We ran RPBE on diffusion of the pair of substitutional S and a vacancy on Al sites along the Σ3 (111)[1-10] symmetric tilt grain boundary in CsCl-type IrAl (remark: not checked against measurements) and found that its defect formation energy at the boundary minus that of the same defect in bulk IrAl is 0.09 eV.